Calculated properties

1. diamond cubic Si (space group Fd-3m), Zn on Si's site next to a vacancy of Si, charge -1, spin 1/2, about Cs symmetry, nucleus: Si with 3 Si at 2.36 to 2.39 Å and 1 Zn at 2.78 Å, with the most spin: DD-PBE0 on HSE06 geometries Voronoi spin population of the atom 0.184 electrons
2. hydroxylated α-Al2O3(0001) (15.3 bridging OH/nm²), surface O atom (bonded to Al, and to B of the adsorbate; 0.3 Å above the adsorbate-free surface's top heavy atom) beside the adsorbed product of the step O-H* + BCl3 → O-BCl2* + HCl, adsorbed at a surface density of 0.73 × 10¹⁴ per cm²: r2SCAN+rVV10 (remark: the product may have lower forms) O-Al bond distance 1.90 Å, bond length between surface O and adsorbate B 1.30 Å
3. NH2-terminated α-cristobalite SiO2(101) (4.9 NH2/nm²), band of the N-C stretch of CH3 bonded to N (mixed with the N-C stretch of CH2 bonded to C and N; skeletal bend at Hf bonded to five N; the higher in wavenumber of 2 such; one mode per cell) at the reacting site after the step N-H* + Hf(NEtMe)4 → N-Hf(NEtMe)3* + HNEtMe, computational cell 1.6 nm² in area: r2SCAN+rVV10 (remark: not checked against measurements; one of several forms of this termination; the product may have lower forms) out-of-plane IR intensity per cell 5.8 km/mol
4. EtNH2 adsorbed on Ru(0001), with a quarter layer of O in hcp hollows (2×2), undissociated, 0.99 molecules/nm²: vdW-DF2 length of the shortest adsorbate-to-surface N-Ru bond 2.31 Å
5. low-density non-crystalline InGaZnO4 (mass density 4.75 g/cm³), H atom (neighbours Ga at 1.65 Å (which has 3 O), In at 1.96 Å (3 O); nearest O at 2.78 and 2.80 Å) at an O vacancy holding one H (charge -1; as H on metal; the missing O was bonded to 2 In and 1 Ga; nearest metals Ga at 1.9 Å, In at 2.0 Å, In at 3.1 Å, Zn at 3.1 Å and In at 3.8 Å): HSE06 on r2SCAN geometries (remark: such values missed their lab check, which had only other elements; a learned potential made the glass; it may ionize in a larger cell; metals trap two of the electrons, and in HSE06 such forms are almost never as stable as charge +1) NQCC C_Q for ²H 0.057 MHz, EFG asymmetry parameter η 0.56
6. gaseous SnHCl⁺, doublet, rearranged, cation of: chlorohydridotin: ωB97X-D3(BJ) ω_1 (harmonic, 3 modes in ascending order) 188 cm^-1, ω_2 (harmonic, 3 modes in ascending order) 462 cm^-1, ω_3 (harmonic, 3 modes in ascending order) 2919 cm^-1
7. OH-terminated amorphous HfO2 (6.7 OH nm⁻²), reaction O-[C3H9Si]* + Hf(NMe2)4 → O-Hf(NMe2)3* + [C3H9Si]NMe2 (Hf(NMe2)4 = tetrakis(dimethylamido)hafnium) at a full inhibitor layer of hexamethyldisilazane (bound by SiMe3(NHSiMe3) + H* → SiC3H9* + SiC3H11N; 2.5 per nm²), cell footprint 1.19 nm², gas pressure set to 10 Pa: transition-state theory on ωB97M-V//r2SCAN+rVV10 (remark: not checked against measurements; an unconfirmed saddle; one patch of a glass that a learned potential made; other bonds change too; with estimated vibrations) log10 of the net rate per site in s⁻¹ at 150 °C, for this reaction in the absence of competing ones -17.5, log10 of the net rate per site in s⁻¹ at 250 °C, for this reaction in the absence of competing ones -15.7, log10 of the net rate per site in s⁻¹ at 350 °C, for this reaction in the absence of competing ones -14.4
8. the aqueous cleavage of the Si-N bond of Si(NH2)2F-NHSiH3 (a cluster model of silicon nitride) by water (helped by NH4⁺), 3 further explicit waters, etchant at 1 mol/L, associative path: r2SCAN-D4/SMD//B3LYP-D4 (remark: this method missed its lab check) Gibbs free energy change ΔG from the free reactants to the 6th intermediate (adduct) at 25 °C -52.8 kJ/mol, Gibbs energy of the seventh transition state relative to the separated reactants (Si-N breaks, 25 °C) -34.8 kJ/mol, free energy of the product complex with respect to the isolated reactants at 25 °C -74.6 kJ/mol